Computed values

G₀W₀@r²SCAN + r²SCAN relaxation energies predicts that lithium at the silicon position in alpha-silicon nitride (Wyckoff 6c, CN = 4 (N), d_avg = 1.74 Å) (remark: the host's gap may be too narrow; not converged with the cell's size; not checked against measurements) has a (0/1-) level relative to the valence band maximum of 1.00 eV.